Computed values

## wurtzite AlN (P63mc), Ca on Al's site next to Ti on Al's site, charge -1, spin 1/2, about Cs symmetry, nucleus: N with 3 Al at 1.86 to 1.87 Å and 1 Ti at 2.05 Å, 2.05 Å from the atom with the most spin
DD-PBE0 on HSE06 geometries results
remark: the sign means little, as η is near 1
e²Qq/h (¹⁴N): 0.37 MHz

## ZnO (P63mc) with Ge on 2.78% of the Zn sites (1.2×10²¹ cm⁻³), periodic array of neutral dopants, at the undoped r2SCAN lattice, site symmetry 3m
r2SCAN results
remark: the same calculation in HSE06 missed its lab check; another form is close in energy, and other methods may prefer it
optical effective mass change with SOC relative to the value without SOC (undoped host, rigid bands, equal electron count): 0.0 %

## non-crystalline In-Zn oxide of metal composition In:Zn = 1:5, Zn atom (bonded to 4 O; 2.97 Å from the defect) at interstitial H (charge -1; as H on metal; nearest metals Zn at 1.7 Å, In at 1.9 Å, Zn at 2.7 Å, Zn at 2.8 Å and Zn at 3.0 Å)
r2SCAN results
remark: such values missed their lab check; a learned potential made the glass; usually not the lowest form at this charge; includes a lasting rearrangement of the glass
⁶⁷Zn NMR quadrupolar coupling parameter C_Q: -15.2 MHz
asymmetry parameter η of the electric field gradient tensor: 0.56

## Si at the Σ13 (510)[001] symmetric tilt grain boundary in fcc Al, one solute atom per 1.22 nm²
r2SCAN results
remark: this method missed its lab check
solute segregation energy to the lowest-energy site from a substitutional site in bulk Al (negative if bound): -0.44 eV

## interstitial C at the coincidence heterointerface joining Al-terminated θ-phase CuAl2(001) to N-terminated WC-structured TaN(0001), one solute atom per 1.08 nm², matched at 3:15 surface cells, rotated by 15°, TaN strained by 0.1% and -3.7%
r2SCAN results
remark: not checked against measurements; an idealized interface, with no sites tried inside the TaN; the fracture surfaces are metastable; the conductor would break within itself first
free-surface segregation energy (interstitial, bulk CuAl2 reference, solute on the CuAl2 fracture face, negative = binding): -1.09 eV

## SiH2Cl2* → SiH2Cl* + Cl* step on Ni/Si-terminated NiSi(111) carrying 1.3 preadsorbed N,N'-diisopropylacetamidinate (iPr-amd) ligands per nm², 1.54 nm² cell, iPr-amd: N,N'-diisopropylacetamidinate
rev-vdW-DF2 results
breaking Cl-Si bond distance at the TS: 2.26 angstrom
magnitude of the TS imaginary frequency with the slab atoms held fixed: 90 cm-1
total net Bader charge of the adsorbed species in the TS geometry: -0.39 e
ZPE difference between transition state and initial state: -0.05 eV

## first intermediate in the aqueous cleavage of the Si-As bond of SiF3-AsH2 (a cluster model of arsenic-doped silicon) by OH⁻, 3 further explicit waters, etchant at 1 mol/L, associative path; at this point: adduct
ωB97M-V/SMD//B3LYP-D4 results
Si-As Wiberg bond order (bond to the leaving group): 0.88
intrinsic atomic orbital (IAO) charge on the Si center: 1.72 e
IAO charge q(As) of the leaving atom: -0.17 e
Wiberg bond index of the newly formed Si–O bond: 0.68

## reaction CoCp2(g) + CH3CH(CH3)OH(g) → Co(s) + 2 CpH(g) + CH3C(CH3)O(g)
ωB97M-V with measured sublimation enthalpies results
remark: this method missed its lab check
heat of reaction at 298 K (ΔH): -0.18 eV